Simulation summary

Q: What does transition-state theory on RPBE with r2SCAN+rVV10's prefactor give for Ir/Ag(111) (single adatom, 3% biaxial compression) (remark: not checked against measurements; functionals disagree on its spin; only a scale, as the barrier is under 3 kT)?
A: The rate per path of hopping in the easiest direction (100 °C) is 7.7e+10 s⁻¹, the rate per path of hopping in the easiest direction (250 °C) is 1.8e+11 s⁻¹ and the rate per path of hopping in the easiest direction (400 °C) is 2.9e+11 s⁻¹.

Task: estimate the PBEsol ΔSCF on r2SCAN+rVV10 geometries result for a surface Hf atom (bonded to 6 O, and to N of the adsorbate; 1.5 Å below the adsorbate-free surface's top heavy atom; one of 2 alike) beside intact adsorbed SiH2(NEt2)2 on hydroxylated monoclinic HfO₂(-111) surface (2.3 terminal OH/nm², 2.3 bridging OH/nm²) (at a coverage of 0.57/nm²) (remark: its lab check passed, but had no case like this; its calibration, in a metal, may not carry over; less sure for a transition metal in a compound).
Answer: core-level Hf 4f7/2 binding energy (from the vacuum level of the adsorbate-free surface, calibrated to one measured line) 21.00 eV

Q: What does LAK ΔSCF on r2SCAN geometries give for a Zn atom (neighbours O at 1.92, 1.95, 2.05 and 2.12 Å; nearest metal Zn at 2.80 Å; 2.23 Å from the defect) at interstitial H (charge +1; as a hydroxyl; nearest metals Zn at 2.2 Å, In at 2.5 Å, Zn at 2.5 Å, In at 2.5 Å and In at 2.6 Å) in amorphous In-Ga-Zn oxide (In:Ga:Zn = 5:1:6) (remark: not checked against measurements; a learned potential made the glass; without the cell's charged background, about 0.2 eV higher per unit of positive charge)?
A: The core-level Zn 2p binding-energy shift (relative to its element's mean in the defect-free film) is 0.45 eV.

Task: estimate the hybrid DFT (HSE06) result for a Si dangling bond backed by two O and one Ge near the interface of SiO₂ on the (001) face of Ge (1.1 Å into the amorphous SiO2 from interface 2, total charge 0, reaction: Si• + H2 → Si-H + H) (remark: one path at one site in one model; the dangling bond's spin starts on another atom; the bonds that change differ from those named; the released atom ends up bonded, not free; this method missed its lab check).
Answer: energy of the initial state relative to the neutral dangling bond alone and H2 in the gas -0.52 eV, energy of the transition state relative to the neutral dangling bond alone and H2 in the gas 1.09 eV and energy of the final state relative to the neutral dangling bond alone and H2 in the gas -0.33 eV

Q: What does DFT (r2SCAN) give for rock salt AlN with As on 8.33% of the anion sites (supercell of Al₄₈N₄₄As₄, σ_ij = 0 for all components) (remark: not checked against measurements)?
A: The lattice constant a is 4.220 Å.

Q: What does RPBE ΔSCF on r2SCAN+rVV10 geometries give for a Ti atom (in Cl3Ti; bonded to 3 Cl, and to 3 Au of the surface) of the adsorbed product of the step TiCl4 → TiCl3* + Cl* on clean Au(111) (at a coverage of 0.86/nm²) (remark: its lab check passed, but had no case like this; the real surface's full reconstruction is left out; its calibration, in a metal, may not carry over; the product may have lower forms; less sure for a transition metal in a compound)?
A: The core-level Ti 2p3/2 binding energy (from the Fermi level, calibrated to one measured line) is 455.50 eV.

Q: What does HSE06 on r2SCAN geometries give for In₂O₃ (Ia-3) at a substitutional B doping level of 1.9×10²¹/cm³ (6.25% of In positions) (periodic neutral impurity centers of point group 1, first coordination shell of 6 O, pristine r2SCAN lattice vectors, non-SOC calculation) (remark: not checked against measurements; another form is close in energy, and other methods may prefer it)?
A: The shift of the valence band edge on doping (aligned at the host's cores) is 0.066 eV, the spectral weight kept by the valence band edge is 72 %, the share of the valence band edge on B is 0.0 %, the shift of the conduction band edge on doping (aligned at the host's cores) is 0.096 eV, the spectral weight kept by the conduction band edge is 90 % and the share of the conduction band edge on B is 0.7 %.

Q: What does hybrid DFT (HSE06) give for a B-on-Si substitution complexed with a N-on-O substitution (B_Si–N_O) in HfSiO₄ in I4₁/amd, no. 141 (charge -1, spin 1/2, about Cs symmetry, nucleus: B with 3 O at 1.50 to 1.51 Å and 1 N at 1.55 Å, part of the defect, 1.55 Å from the atom with the most spin)?
A: The quadrupole coupling eQVzz/h of ¹¹B is -0.60 MHz, the field-gradient asymmetry η is 0.36, the net spin on the atom (in its Voronoi cell) is 0.000 electrons, the net s spin on the atom (in its PAW sphere) is -0.005 electrons and the net p spin on the atom (in its PAW sphere) is -0.013 electrons.

Task: estimate the rev-vdW-DF2 result for the band of the symmetric Si-C stretch of CH3 bonded to Si (one mode per cell) at the reacting site before the step O-H* + O-SiMe2(NMe2)* → (O)2SiMe2* + HNMe2 (earlier: SiMe2(NMe2)2 binds at O-H and loses NMe2 as HNMe2) on amorphous InGaZnO4 with 6.9 OH per nm² (1.2 nm² cell) (remark: not checked against measurements; one small patch, and a learned potential made the glass).
Answer: infrared intensity (per cell, field normal to the surface) 4.3 km/mol

Q: What does B3LYP-D4/C-PCM give for hydrolysis of the Zr–O bond in the ZrO₂ cluster model Zr(OH)₃-OZr(OH)₃ by H2O in aqueous solution (hydrolytic cleavage in neat water with 3 additional explicit waters) (remark: this method missed its lab check; the metal has fewer neighbors than in many solids, so may react far more easily than its film; the metal may hold too few waters; ωB97M-V's barriers on metals are below measured ones; forms with a further bridge, which can be much lower, were left out)?
A: The Gibbs energy rise at 25 °C (between the two points that set ωB97M-V's barrier) is 49.2 kJ/mol.

Q: What does hybrid DFT (HSE06) give for a S-on-O substitution complexed with a Zr-on-Si substitution (S_O–Zr_Si) in alpha-quartz SiO₂ (charge -1, spin 1/2, about C1 symmetry, nucleus: O with 1 Si at 1.58 Å and 1 Zr at 1.99 Å, 1.99 Å from the atom with the most spin)?
A: The principal ¹⁷O hyperfine value (smallest in size) is -4.60 MHz, the principal ¹⁷O hyperfine value (middle in size) is 5.69 MHz, the principal ¹⁷O hyperfine value (largest in size) is 6.15 MHz and the core-polarization part of the isotropic ¹⁷O hyperfine coupling is 1.49 MHz.

Task: estimate the DFT-PBEsol result for Re4 on θ-TaN(0001) terminated by a full NH layer in place of the next N (remark: an idealized termination; the same calculation in r2SCAN+rVV10 missed its lab check; reactions weren't searched for, so a lower one may exist).
Answer: energy of a form that breaks surface bonds, relative to the lowest intact form -4.29 eV

Q: What does r2SCAN+rVV10 with HSE06 band edges give for Te on Se's site in MgZnSe2 in P-4m2 (an ordered alloy, in the growth that favours it most, with chemical potentials relative to the elements of 0 eV for Te and -0.59 eV for Se) (remark: not converged with the cell's size; not checked against measurements)?
A: The formation energy with Fermi level at valence band top (charge +1) is 0.09 eV.

Task: estimate the ωB97M-V/SMD//B3LYP-D4 with no outer waters result for the [CuBr₂(H₂O)₃] species in an aqueous medium (doublet, square-pyramidal).
Answer: Wiberg bond order from Cu to Br 0.33, lowest Wiberg bond order from Cu to water 0.06 and highest Wiberg bond order from Cu to water 0.17

Q: What does DFT (LDA) give for ZB AlN containing 4.17% lithium and 4.17% tantalum (cation basis) (zero stress, one Al₄₄Li₂Ta₂N₄₈ special quasirandom structure (SQS)) (remark: the same calculation in HSE06 missed its lab check)?
A: The theoretical band gap (counting any defect levels) is 0.80 eV.

Q: What does PBE0-D3(BJ)//ωB97X-D3(BJ) give for the gas-phase protolysis Ti(CH3)2Cp2 + HCl → Ti(CH3)Cp2Cl + CH4 (remark: the same calculation in ωB97M-V missed its lab check on transition metals' reaction enthalpies)?
A: The reaction enthalpy at 298 K is -189.1 kJ/mol.

Q: What does RPBE//rev-vdW-DF2 give for CHOH on CO-precovered Ir(111) (7.8 CO/nm²) (lateral cell area: 1.03 nm²) (remark: the same calculation in rev-vdW-DF2 missed its lab check on clean surfaces; the layer rearranges into a higher form than its reference, and a lower one may exist)?
A: The formation energy (against CH4(g), H2O(g) and H2(g)) is 2.46 eV and the change in adsorption energy from the clean surface (positive if weaker) is 0.91 eV.

Task: estimate the rev-vdW-DF2 result for atomic Si adsorbed on Ni-terminated δ-Ni2Si(100) (axes b < a < c) precovered with 13.4 Si per nm² (lateral cell area: 1.05 nm²) (remark: this method missed its lab check on clean surfaces).
Answer: formation energy (against SiH4(g) and H2(g)) -0.19 eV

Q: What does HSE06 (relaxed in HSE06) give for O_i in a-In-Ga-Zn-O (In:Ga:Zn = 2:1:1) (site hosting a peroxo group at defect charge 0, one O bound to two In (2.25, 2.34 Å) and the other to three In (2.23, 2.29, 2.30 Å)) (remark: a learned potential made the glass; not checked against measurements, and a related check on crystals missed; one site in one model; includes a lasting rearrangement of the glass)?
A: The transition level below conduction band (-1/-2) is 1.29 eV and the transition level above valence band (-1/-2) is 0.91 eV.

Task: estimate the r2SCAN+rVV10//rev-vdW-DF2 result for SiH2Cl2 adsorbed on Si-terminated CoSi2(111) precovered with 1.8 PF3 per nm² (1.12 nm² cell) (remark: the same calculation in rev-vdW-DF2 missed its lab check on clean surfaces).
Answer: adsorption energy (negative if bound) -0.43 eV and change in adsorption energy from the clean surface (positive if weaker) -0.07 eV

Q: What does DFT (r2SCAN) give for Hf migration along the Σ5 (310)[001] symmetric tilt grain boundary in fcc Rh (remark: this method missed its lab check)?
A: The activation energy including any defect formation (along [001]) is 2.27 eV.

Q: What does HSE06 on r2SCAN geometries give for a Ga atom (bonded to 4 O; 2.89 Å from the defect) at interstitial H (charge -1; as H on metal; nearest metals Ga at 1.6 Å, In at 1.9 Å, Ga at 2.9 Å, In at 3.3 Å and Ga at 3.4 Å) in amorphous multicomponent oxide with In, Ga and Zn cations in a mole ratio of 2:3:1 (remark: such values missed their lab check; a learned potential made the glass; usually not the lowest form at this charge; includes a lasting rearrangement of the glass)?
A: The quadrupole coupling C_Q of ⁷¹Ga is 16.7 MHz.

Task: estimate the HISS result for substitutional In on an Hf site near the amorphous HfO₂/amorphous InGa₃Zn₂O₈ interface (interface 1, depth 1.5 Å into a-HfO₂, 5 oxygen neighbors) (remark: one site in one model; shallow levels aren't counted).
Answer: stable charge with the Fermi level at the VBM of amorphous InGa3Zn2O8 0.00 e and stable charge with the Fermi level at the CBM of amorphous InGa3Zn2O8 -1 e

Task: estimate the PBE0-D4//rev-vdW-DF2 result for solid Zr(C15H28N3)(NMe2)3 (C15H28N3 has SMILES CN(C)C(=NC1CCCCC1)[N-]C1CCCCC1) (hypothetical P21/c molecular crystal with 4 formula units in the primitive cell, packing taken from the Ti analog) (remark: the same calculation in rev-vdW-DF2 missed its lab check on differences between like compounds).
Answer: static sublimation energy (no vibrations) 116.7 kJ/mol, sublimation enthalpy at 298 K (estimated as the static energy minus 2RT) 111.8 kJ/mol and D4 dispersion part of the static sublimation energy 140.1 kJ/mol

Q: What does DFT (r2SCAN) give for a Ga-on-La substitution (Ga_La) in rhombohedral perovskite AlLaO₃?
A: The distance from the Ga atom to its nearest neighbour, O (charge +2) is 2.04 Å, the displacement of the Ga atom from the lattice site (charge +2) is 0.72 Å, the distance from the Ga atom to its nearest neighbour, O (charge +1) is 1.95 Å, the displacement of the Ga atom from the lattice site (charge +1) is 0.76 Å, the distance from the Ga atom to its nearest neighbour, O (charge 0) is 1.96 Å and the displacement of the Ga atom from the lattice site (charge 0) is 0.74 Å.

Task: estimate the r2SCAN+rVV10//rev-vdW-DF2 result for the reaction MoH2Cp2* + H* → MoH2(Cp)* + CpH* on Mo(321) precovered with 10.8 H per nm² (lateral cell area: 1.67 nm²) (remark: the same calculation in rev-vdW-DF2 missed its lab check on clean surfaces' barriers; a lower path, on which other bonds change too, may exist; only an estimate, as no saddle converged; the clean surface's cell may differ in width; the clean surface's value is doubtful).
Answer: energy of the transition state less that on the clean surface, both relative to the gas 2.40 eV

Task: estimate the LAK on r2SCAN geometries result for a Zn atom (bonded to 4 O at 1.94 to 1.97 Å) in amorphous In-Zn oxide (In:Zn = 1:2) (defect-free, quenched sample 3) (remark: such values missed their lab check; a learned potential made the glass).
Answer: quadrupole coupling C_Q of ⁶⁷Zn 9.3 MHz

Task: estimate the DFT (r2SCAN) result for (Mg, Nb) co-doped monoclinic HfO₂ (P21/c) with 3.12% Mg and 6.25% Nb on the cation sites (zero stress, one Hf₂₉Nb₂MgO₆₄ special quasirandom structure (SQS)) (remark: not checked against measurements).
Answer: mean optical permittivity 4.63

Task: estimate the PW6B95-D3(BJ)//ωB97X-D3(BJ) result for the reaction CpNi(NO)(g) + CH₃OH(g) → Ni(CH₃O)(NO)(g) + C5H6(g) (remark: the same calculation in ωB97M-V missed its lab check on transition metals' reaction enthalpies; spin-contaminated).
Answer: reaction enthalpy at 298 K 122.6 kJ/mol

Q: What does HSE06 ΔSCF on r2SCAN geometries give for an Al-on-Hf substitution complexed with a Ta-on-Hf substitution (Al_Hf–Ta_Hf) in ZrHfO₄ in Pc, no. 7 (polar orthorhombic phase, Hf and Zr in alternate (001) planes, charge 0, atom: Al with 6 O at 1.89 to 2.14 Å, part of the defect) (remark: such values missed their lab check, which had only other elements)?
A: The core-level Al 2p binding-energy shift (relative to Al on Hf's site at charge -1) is 0.04 eV.

Task: estimate the PBEsol + defect scattering theory result for interstitial O (Oᵢ) in Al₂Pt in Fm-3m, no. 225 (displacing one Pt atom from its lattice site) (remark: not checked against measurements; less reliable, as a host atom has left its site; another form has nearly the same energy).
Answer: residual resistivity in the dilute limit 17.1 μΩ cm per at.%

Task: estimate the DFT (r2SCAN) result for Al replacing Cu at the Σ5 [001](210) symmetrical tilt boundary of fcc Cu (30-site bicrystal (narrowest width 3.6 Å, GBs 12 Å apart) with one Al per 0.14 nm² of GB, stretched normal to the GB plane at 0 K with the lateral cell vectors frozen) (remark: not checked against measurements; too small to tell from the scatter between runs).
Answer: change in the ideal tensile strength from the clean boundary's 1.7 %